ReO3-type WO3, -3% uniaxial deformation along [111] / GW (G0W0@PBE) / calculated smallest direct gap: 1.926 eV [experiment: unstrained WO3 (P21/c): smallest direct gap 3.5 eV (direct optical gap, photoelectrochemical)]
CoNi3Si8 (space group C2/m) / DFT-LDA / shortest Si nearest-neighbour distance: 2.278 Å / maximum distance from Si to its first-shell neighbors: 2.671 Å
SrCuOS (space group #6), -3% [100] uniaxial strain, lateral dimensions fixed / DFT-LDA (remark: doubtful) / ΔE vs. the undeformed cell: 4.809 meV/atom
HfWGe2Si2 (space group #5) / rSCAN (remark: doubtful: it includes the strain energy of another functional's geometry) / formation enthalpy: -0.19 eV atom⁻¹